Computed values

Re1 S2 Te2 W1 (P-6m2) | r2SCAN+rVV10 | D(E) averaged from about 0.2 eV below to about 0.2 eV above E<sub>F</sub> 0.276 states/eV per atom
Bi2 Pb1 Sn1 (R3m) | LDA (remark: doubtful: the k-mesh, or the interpolation on it, may be too coarse) | D(E) averaged from about 0.2 eV below to about 0.2 eV above E<sub>F</sub> 0.536 states/eV per atom | avg. Fermi velocity v<sub>F</sub> 10.03 10⁵ m/s